| Formula | Symmetry | Case | Method | Remark | Result |
|---|---|---|---|---|---|
| N3Nb5Ti | Cm | - | DFT (r2SCAN) | - | average Ti-site bond length (3 nearest neighbors) 2.110 Å |
| K3SbTe4 | I-43m | - | DFT-PBEsol | - | atomic volume 37.1 Å3/atom |
| AgMgO3SV | P1 | - | DFT-PBEsol | without LO-TO splitting | highest Γ-point phonon frequency 833 cm⁻¹ |
| AuBiMg | P3m1 | - | hybrid DFT (HSE06) | - | second-order elastic constant C13 29.07 GPa; second-order elastic constant C33 45.08 GPa; second-order elastic constant C44 1.65 GPa; Hill-averaged Poisson ratio 0.432; polycrystalline longitudinal sound velocity 2.279 km s⁻¹; polycrystalline transverse sound velocity 0.790 km s⁻¹ |
| Ti2IrRh | Fm-3m | - | rMS-RPBEl | - | atomic volume 14.9 Å3/atom |
| AgLaMo2O8 | I-4 | under 20 GPa pressure | DFT-PBEsol | - | atomic volume 11.5 Å3/atom |
| Y2GeO5 | Cmc21 | -1% biaxial strain in the (001) plane | DFT-PBEsol | - | strain-induced change in total energy 2.008 meV/atom; average in-plane stress (tensile positive) -2.475 GPa |
| IrScSi3 | I4mm | at the lattice parameters of YIrSi3 | hybrid DFT (HSE06) | - | density of states within about 0.2 eV of the Fermi energy 0.209 states/eV per atom |
| Pd3Sr2 | Immm | - | DFT-PBEsol | - | density of states within about 0.2 eV of the Fermi energy 0.358 states/eV per atom; GH 27.38 GPa; VRH Young's modulus 72.75 GPa; Hill-averaged Poisson ratio 0.329; polycrystalline longitudinal sound velocity 3.846 km s⁻¹; polycrystalline transverse sound velocity 1.942 km s⁻¹ |
| CHfN3Ta3 | Amm2 | - | DFT-PBEsol | - | density of states within about 0.2 eV of the Fermi energy 0.311 states/eV per atom; GH 171.2 GPa; VRH Young's modulus 436.0 GPa; Hill-averaged Poisson ratio 0.274; polycrystalline longitudinal sound velocity 6.087 km s⁻¹; polycrystalline transverse sound velocity 3.397 km s⁻¹ |
| Hf2TaNbSiGe | C2/c | - | r2SCAN+SOC | - | density of states within about 0.4 eV of the Fermi energy 0.455 states/eV per atom |
| Br6CsV | C2/m | - | hybrid DFT (HSE06) | - | computed minimum direct band gap 1.381 eV |